With GGA-PBEsol, we obtain for monoclinic NaLiMnBr2Cl2 (space group No. 6) an atomic volume of 23.4 Å^3/atom. Calculations on perovskite SrIrO3 with SevenNet-l3i5 (machine-learned potential) yield an atomic volume of 12.7 Å^3/atom. Calculations on hexagonal Mg3Y3Cu2Ga (space group No. 189) with GGA-PBEsol yield an atomic volume of 21.2 Å^3/atom. With r²SCAN, we obtain for ZrNb2Mo2 (space group Cmcm) an atomic volume of 17.7 Å^3/atom.